Computed values

Compound; Case; Theory; Remark; H-C distance at the transition state (a bond that the reaction forms) [Å]; Si-O distance at the transition state (a bond that the reaction forms) [Å]; O-H distance at the transition state (a bond that the reaction breaks) [Å]; Si-C distance at the transition state (a bond that the reaction breaks) [Å]; Lower bound on the transition state's imaginary frequency [cm-1]
amorphous SiO2 with 4.1 OH per nm²; reaction O-H* + Si(nPr)(OMe)3 → O-Si(OMe)3* + C3H8 (first ligand exchange), 1.45 nm² cell; r²SCAN+rVV10; one patch of a glass that a learned potential made; 1.33; 1.95; 1.25; 2.11; 1042